Crystal; Case; Method; E_HOMO [eV]; Lowest unoccupied MO energy (orbital may be spatially diffuse) [eV]; gas-to-solution transfer energy (continuum solvent model) [kJ mol⁻¹]; Dipole moment in the center-of-mass frame [D]
aqueous [Hg(C3H4N2)(OH)(H2O)]⁺; "T-shaped, singlet, ligand bound by 1 ring N, protonated at ring N; ligand, in any protonation state: pyrazole"; ωB97M-V/SMD//B3LYP-D4 with no outer waters; -10.221; 0.329; -291.8; 8.61
[MoO2F(OH)3]³⁻ dissolved in water; distorted octahedral geometry, doublet spin state; ωB97M-V/SMD//B3LYP-D4 with no outer waters; -6.391; 1.084; -1954.8; 4.40